{"compound": "B2GeIr5Zn2", "space_group": "No. 47", "method": "r²SCAN", "E_form [eV/atom]": -0.20}
{"compound": "CaHgLi12", "space_group": "No. 226", "method": "r²SCAN", "E_form [eV/atom]": -0.06}
{"compound": "Fr2LiO4V", "space_group": "No. 36", "method": "r²SCAN+rVV10", "E_form [eV/atom]": -2.45}
{"compound": "ZnTa2O6 (zinc tantalate)", "space_group": "No. 146", "method": "r²SCAN", "E_form [eV/atom]": -2.75}
{"compound": "CaI3Na", "space_group": "No. 161", "method": "r²SCAN+rVV10", "E_form [eV/atom]": -1.67}
{"compound": "Li4BaN2", "space_group": "Pmmm", "method": "r²SCAN", "E_form [eV/atom]": -0.47}
{"compound": "HgPbPd3Tl", "space_group": "No. 187", "method": "r²SCAN", "E_form [eV/atom]": -0.24}
{"compound": "GeIrLi2Mg", "space_group": "No. 160", "method": "PBE", "E_form [eV/atom]": -0.38}
{"compound": "B2Ca3N4", "space_group": "No. 148", "method": "r²SCAN", "E_form [eV/atom]": -1.34, "measured": "B2Ca3N4 (phase not stated): formation enthalpy = -1062.1 kJ/mol (298 K, oxide melt solution calorimetry)"}
{"compound": "Ca2Sn3Zn", "space_group": "No. 194", "method": "r²SCAN", "E_form [eV/atom]": -0.54}
{"compound": "HLaRuSi", "space_group": "No. 129", "method": "r²SCAN", "E_form [eV/atom]": -0.86}
{"compound": "LiYPd2P2", "space_group": "P63/mmc", "method": "PBEsol", "E_form [eV/atom]": -1.03}
{"compound": "PbSbTe2", "space_group": "No. 166", "method": "r²SCAN", "E_form [eV/atom]": -0.14}
{"compound": "GaHYb", "space_group": "No. 63", "method": "r²SCAN", "E_form [eV/atom]": -0.63}
{"compound": "Lu7Y2Pd6Cu", "space_group": "C2/m", "method": "r²SCAN", "E_form [eV/atom]": -0.73}
{"compound": "ILi2O6Y", "space_group": "No. 148", "method": "r²SCAN", "E_form [eV/atom]": -1.91}